Simulation summary

Crystal & Symmetry & Theory & Result \\
\hline
HgNiPuO6 & C2/c & r²SCAN+U & formation energy -1.52 eV per atom \\
Na2Hg(SO4)2 & C2/c, no. 15 & HSE & calculated band gap 4.25 eV \\
CoNiSb6 & C2/m, no. 12 & r²SCAN & quadrupole coupling size (Ni) 6.87 MHz; highest NQR line (Ni) 3.49 MHz \\
K2SnBi & Pbcm, no. 57 & r²SCAN+rVV10 & plasma frequency 2.17 eV; rms Fermi velocity 5.90 ×10⁵ m/s; resistivity times mean free path 82.1 ×10⁻¹⁶ Ω m²; lowest plasma frequency 0.59 eV; highest plasma frequency 3.65 eV; resistivity times mean free path along best axis 32.9 ×10⁻¹⁶ Ω m² \\
NiHfAsO6 & P42nm, no. 102 & HSE & calculated least direct gap 1.63 eV; calculated band gap with spin-orbit coupling 1.51 eV \\
AmZr7O16 & P1, no. 1 & r²SCAN & sizes of spin moments (with spin-orbit coupling, Am) 4.33 μB; net spin moment (with spin-orbit coupling) 4.84 μB per formula unit \\
Cs3LaU2Se9 & P-3m1, no. 164 & r²SCAN+rVV10 & volume 33.7 Å³ per atom \\
TlInMo2O8 & Pnma, no. 62 & r²SCAN & mean Bader basin volume (Tl) 30.1 Å³; mean Bader basin volume (In) 11.5 Å³; mean Bader basin volume (Mo) 11.0 Å³; mean Bader basin volume (O) 16.7 Å³ \\
MnPd6Au5 & Cmmm, no. 65 & r²SCAN & nearest neighbours (Pd–Au) 2.75 Å; nearest neighbours (Mn–Pd) 2.77 Å \\
Ba2NpO4 & I4/mmm, no. 139 & r²SCAN & volume 18.9 Å³ per atom \\
TlMnZrF7 & Cmcm, no. 63 & r²SCAN+U & largest spin moment within a sphere 4.30 μB \\
RbLaCdCl6 & P-31c & r²SCAN+rVV10 & mean Bader charge (Rb) 0.88 e; mean Bader charge (La) 2.13 e; mean Bader charge (Cd) 1.23 e; mean Bader charge (Cl) -0.71 e \\
La3Pd2Au4 & C2/m, no. 12 & r²SCAN & wavelength (dip in reflectance) 580 nm; reflectance (dip in reflectance) 34 % \\
SrNiS2 & P4/nmm, no. 129 & r²SCAN & log moment slope with log volume 4.18; hydrostatic bulk modulus 57.9 GPa \\
Ti5Co4In & P4/mmm & r²SCAN & net magnetic moment 0.41 μB per atom \\
Nb2CoZn3 & P63/mmc, no. 194 & r²SCAN & bulk modulus 163 GPa \\